Simulation summary

* gaseous In(vinyl)3, name: trivinylindium: G0W0@ωB97X-D3(BJ)//ωB97X-D3(BJ) (remark: not checked against measurements) electron binding energy of occupied level 2, numbered downward from the highest with degenerate levels taken together 10.0 eV, electron binding energy of occupied level 3, numbered downward from the highest with degenerate levels taken together 10.4 eV, electron binding energy of occupied level 4, numbered downward from the highest with degenerate levels taken together 12.4 eV, electron binding energy of occupied level 5, numbered downward from the highest with degenerate levels taken together 13.7 eV, electron binding energy of occupied level 6, numbered downward from the highest with degenerate levels taken together 14.2 eV, electron binding energy of occupied level 7, numbered downward from the highest with degenerate levels taken together 15.4 eV
* Cl-for-NH<sub>2</sub> exchanged GaN(10-10) at 4.1 per nm², with one NH<sub>2</sub> on each top Ga and one H on each top N before the exchange, reaction NH2(surface) + 1/2 Cl2(g) → Cl(surface) + 1/2 N2(g) + H2(g), 0.99 nm² cell: rev-vdW-DF2//r2SCAN+rVV10 (remark: not checked against measurements) coverage-averaged reaction energy, 0 → this coverage -1.02 eV
* α-cristobalite SiO<sub>2</sub>(101) surface with 4.9 single silanol groups/nm², reaction O-Sn(tBu)(NMe2)2* + NH3 → O-Sn(tBu)(NH2)(NMe2)* + HNMe2 (co-reactant's ligand exchange; following O-H* + Sn(tBu)(NMe2)3 → O-Sn(tBu)(NMe2)2* + HNMe2; the grafted Sn is bonded to one O of the surface), 1.63 nm² cell: r2SCAN+rVV10 (remark: not checked against measurements) reactant adsorption energy (negative if bound) -0.67 eV, reaction energy from separated reactants to separated products -0.04 eV, ΔE<sub>rxn</sub> from separated reactants to products still adsorbed on the surface -0.46 eV, volatile by-product desorption energy 0.42 eV
* tetragonal BaTiO3 (P4mm), Ru on Ba's site: r2SCAN (remark: the perfect host is probably unstable at 0 K; this charge state isn't settled) Q<sub>Bader</sub>(Ru), q = +6 2.14 e
* alpha-Al<sub>2</sub>O<sub>3</sub> (R-3c), substitutional Na on the Al site (Na<sub>Al</sub>), charge -1, spin 1/2, about C1 symmetry, nucleus: Al with 6 O at 1.78 to 2.03 Å, 1.96 Å from the atom with the most spin: PBEsol on HSE06 geometries site spin magnetisation (Voronoi-cell integration) -0.004 electrons
* interstitial H near the HfO<sub>2</sub>/Si(001) interface, 0.8 Å into the amorphous HfO2 from interface 2, the lower (001) face of Si against HfO2, bonded to 1 O at charge +1, bonded to 2 Hf at charge -1: HSE06 (remark: one site in one model; its rebonding leaves an atom further out short of a bond; this method missed its lab check) isotropic Si-29 hyperfine coupling constant of the atom with the largest spin density, charge state 0 -240.6 MHz
* wurtzite GaN with Zn on 16.7% of the cation sites and Zr on 16.7% of the cation sites, (0001) film at 0% biaxial strain, one quasi-random Ga32Zn8Zr8N48 cell, lowest unconstrained path found for polarization reversal in 48 formula units: r2SCAN (remark: not checked against measurements) barrier height for polarization switching 83.9 meV per formula unit
* TiBr<sub>4</sub>* → TiBr<sub>3</sub>* + Br* on Si-terminated C54-TiSi<sub>2</sub>(111) with 5.9 I/nm² preadsorbed, 1.36 nm² cell: harmonic transition-state theory on optB88-vdW//rev-vdW-DF2 (remark: the same calculation in rev-vdW-DF2 missed its lab check on clean surfaces' barriers; the layer has a lower arrangement that the search missed; the layer rearranges into a higher form than its reference, and a lower one may exist; any barrier to entering the layer is left out; only an estimate, as no saddle converged; may be too fast, as any rise to the separated fragments isn't counted) log10 of the reactive sticking coefficient at 300 °C, neglecting site blocking by the layer -1.6
* amorphous indium gallium zinc oxide with an atomic ratio of In:Ga:Zn = 1:2:1, In atom (bonded to 6 O; 2.74 Å from the defect) at interstitial H (charge -1; as a hydroxyl; nearest metals In at 2.5 Å, Zn at 2.6 Å, In at 2.7 Å, In at 2.7 Å and Zn at 2.8 Å): LAK on r2SCAN geometries (remark: such values missed their lab check, which had only other elements; a learned potential made the glass; it may ionize in a larger cell; metals trap two of the electrons, and in HSE06 such forms are almost never as stable as charge +1; includes a lasting rearrangement of the glass) C_Q(¹¹⁵In) 92 MHz
* reaction Ni(EtCp)2* → Ni(cyclo[C(CHCH3)CHCHCHCH])(EtCp)* + H* on Al/Ni-terminated NiAl(110) precovered with 21.9 Ni per nm², 1.64 nm² cell: harmonic transition-state theory on r2SCAN+rVV10//rev-vdW-DF2 (remark: the same calculation in rev-vdW-DF2 missed its lab check on clean surfaces' barriers; may include the slab's own magnetism; the program warned about an electronic state; may be too fast, as any rise to the separated fragments isn't counted) base-10 logarithm of the forward reaction rate constant in s⁻¹ at 200 °C 7.5, base-10 logarithm of the forward reaction rate constant in s⁻¹ at 300 °C 8.4, base-10 logarithm of the forward reaction rate constant in s⁻¹ at 400 °C 9.1, reactive sticking coefficient at 300 °C (log10) 0.0
* amorphous ternary oxide containing gallium and zinc in a mole ratio of 5 to 1, O atom (bonded to 2 Ga and 1 Zn; 3.16 Å from the defect) at interstitial H (charge +1; as a hydroxyl; nearest metals Ga at 2.4 Å, Ga at 2.4 Å, Ga at 2.5 Å, Ga at 2.9 Å and Zn at 3.1 Å): LAK on r2SCAN geometries (remark: such values missed their lab check; a learned potential made the glass) ¹⁷O quadrupole coupling constant (C_Q) 5.12 MHz
* GaSb (F-43m), recoiling Sb atom, bonded to 4 Ga, 144-atom cell at 0 K, kicked along [-0.08 -1 -0.75], 33° from pointing at a bonded neighbour, on a line that passes 0.7 Å from the Sb atom 4.3 Å ahead, one trajectory after a recoil of 17.2 eV: r2SCAN molecular dynamics potential energy relative to the perfect crystal at 7.33 fs 0.72 eV, potential energy relative to the perfect crystal at 11.77 fs 1.89 eV, potential energy relative to the perfect crystal at 16.41 fs 3.48 eV, potential energy relative to the perfect crystal at 24.06 fs 5.22 eV, potential energy relative to the perfect crystal at 35.81 fs 4.53 eV, potential energy relative to the perfect crystal at 51.71 fs 6.64 eV
* vapor-phase conversion of ScBr<sub>3</sub> to Sc((CH<sub>3</sub>)<sub>3</sub>CNH)Br<sub>2</sub> by protonolysis with (CH<sub>3</sub>)<sub>3</sub>CNH<sub>2</sub> (byproduct HBr): ωB97X-D3(BJ) distance between the newly bonded Sc and N atoms in the first product 1.93 Å, Mayer bond order of the new Sc-N bond in the first product 1.03, net atomic charge of Sc in the first product by Hirshfeld partitioning 0.52 e, distance between the newly bonded H and Br atoms in the second product 1.42 Å, H–Br Mayer bond order in the second product (new bond) 0.99
* zinc-blende GaAs (F-43m), Mg on Ga's site next to interstitial H, charge -1, spin 1/2, about Cs symmetry, nucleus: Ga with 4 As at 2.46 to 2.57 Å, 4.21 Å from the atom with the most spin: PBEsol on HSE06 geometries (remark: this charge is never the stable one; not fully relaxed; the isotropic part lacks core polarization) gallium-69 contact hyperfine constant 1103 MHz, axial hyperfine coupling constant b of ⁶⁹Ga (with A∥ = a + 2b) 30.3 MHz
* oxidation in water of the germanium–hydrogen bond of Ge(GeH<sub>3</sub>)(OH)<sub>2</sub>-H, a cluster representing germanium, by H<sub>2</sub>O<sub>2</sub>, 3 further explicit waters, etchant at 1 mol/L, multistep oxidation: r2SCAN-D4/SMD//B3LYP-D4 (remark: this method missed its lab check; in ωB97M-V/SMD it lies below a neighboring minimum, so is no barrier from that side) Gibbs free energy of the first transition state (Ge-O bond formation and 2 H transfers) relative to the separated reactants at 25 °C 63.1 kJ/mol
* AlH(CH<sub>3</sub>)<sub>2</sub>Cl on the θ-CuAl<sub>2</sub>(101) surface terminated by Al and Cu: rev-vdW-DF2 (remark: a bond is so stretched that an adsorbate may be little more than its pieces) shortest Al-Cu distance (adsorbate Al, surface Cu) 2.56 Å, shortest bond between an Al atom of the adsorbate and an Al atom of the surface 2.99 Å, shortest Cl-Al distance (adsorbate Cl, surface Al) 2.29 Å, shortest H-Cu distance (adsorbate H, surface Cu) 1.67 Å, shortest H-Al distance (adsorbate H, surface Al) 1.79 Å, Al–C bond length in the adsorbate 1.96 Å
* B-Nb<sub>2</sub>O<sub>5</sub>, interstitial Co (Co<sub>i</sub>): HSE06 (remark: a lower state may be missing; less sure for a partly filled d or f shell; the host's gap is unsure; this method missed its lab check) (4+/3+) CTL above the VBM 0.68 eV, (4+/3+) CTL below the CBM 3.40 eV, (3+/2+) CTL above the VBM 1.69 eV, (3+/2+) CTL below the CBM 2.39 eV, (2+/+) CTL above the VBM 3.63 eV, (2+/+) CTL below the CBM 0.46 eV
* Ru(0001) with one hcp-bound O atom per four top-layer Ru atoms (2×2 periodicity), O atom (in a molecule with no bond to the surface; bonded to C and Si) of intact adsorbed SiMe3(OEt), coverage 0.99 per nm²: RPBE ΔSCF on r2SCAN+rVV10 geometries (remark: its lab check passed, but had no case like this) binding energy of the O 1s photoemission line (zero at the Fermi level, calibrated using one measured line) 531.73 eV
* Pd substituting for one Al atom in the first atomic layer of Al-terminated γ-TiAl(110), indices of the four-atom cell: r2SCAN+rVV10 on rescaled rev-vdW-DF2 geometries (remark: the same calculation in rev-vdW-DF2 missed its lab check on pure metals; the slab may have a lower magnetic state) Pd-for-Al substitution energy vs. solid palladium and aluminum -0.40 eV, segregation energy E<sub>seg</sub> with respect to the same type of site at a depth of 5.5 Å (negative if this site is favoured) -0.20 eV
* aqueous [Y(SO4)2(H2O)7]⁻, capped square antiprismatic, singlet, ligand bound by 2 sulfuryl O; ligand, in any protonation state: sulfate: B3LYP-D4/C-PCM with no outer waters O-H bond distance (most positive H) 0.970 Å, zero-point energy 543.0 kJ/mol, CN of Y 9
* GeSe<sub>2</sub> in non-crystalline form, reaction Se-Se + CH3OH → Se-OCH3 + H-Se of one molecule with one Se-Se bond, at one 2.31 Å bond picked for a low product, with the attacked Se bonded to 1 Se and 1 Ge, and the leaving Se to 1 Se and 1 Ge at an angle of 108° to the bond, in the product: r2SCAN+rVV10 (remark: a learned potential made the glass) net atomic charge on the attacked Se (Bader) 0.20 e, net Bader charge on the departing Se -0.13 e, Bader effective charge of the O atom originating from the molecule -1.00 e, net Bader charge on the transferring H -0.05 e
* baddeleyite-type HfO<sub>2</sub>, In–Lu defect pair (In<sub>Hf</sub>–Lu<sub>Hf</sub>), net spin 1 μB at charge -1 and 0 μB at charge -2, in a metastable form at charge -2: HSE06 (remark: one charge is never the lowest (negative U); the pair isn't bound at some charges; the host also self-traps holes; such energies were too low in their lab check) vertical hole photoionization energy of the defect in charge state -1 2.24 eV
* Si-Br scission by HF<sub>2</sub>⁻ (aq., Si(SiH<sub>3</sub>)<sub>3</sub>-Br cluster for post-halogen-etch Si), 4 further explicit waters, etchant at 1 mol/L, associative path: LC-ωPBE-D3(BJ)/SMD//B3LYP-D4 (remark: this method missed its lab check; no saddle was found, so a constrained structure stands in for it; in ωB97M-V/SMD it lies below a neighboring minimum, so is no barrier from that side) Gibbs free energy change at 25 °C from the separated reactants to transition state 1 (Si-F bond-forming step) 24.3 kJ/mol
* amorphous In-Ga-Zn oxide (In:Ga:Zn = 1:3:2), H atom (neighbours Ga at 1.55 Å (which has 3 O); nearest O at 2.48 and 2.49 Å) at an O vacancy with one H 3.9 Å away (charge 0; as H on metal; the missing O was bonded to 2 Ga and 1 Zn; the metals nearest to the vacant site are Zn at 1.4 Å, Ga at 1.9 Å, Ga at 2.3 Å, Zn at 3.1 Å and Zn at 3.7 Å): LAK on r2SCAN geometries (remark: not checked against measurements; a learned potential made the glass; this form is never the stable one in HSE06) Fermi contact term of the ¹H hyperfine interaction 1.2 MHz, principal ¹H hyperfine coupling constant of least magnitude 0.3 MHz, principal hyperfine parameter A<sub>ii</sub> of ¹H (second largest in magnitude) 0.4 MHz, principal hyperfine parameter A<sub>ii</sub> of ¹H (largest in magnitude) 2.8 MHz